| crystal | system | theory | remark | segregation energy from a substitutional site in bulk Ru (negative if bound) [eV] |
|---|---|---|---|---|
| Ni at a Σ = 7 (0001) twist boundary in hcp Ru | solute swapped for a Ru atom 1.1 Å from the plane of the boundary, one per 1.33 nm² of boundary area | r2SCAN | this method missed its lab check | -0.25 |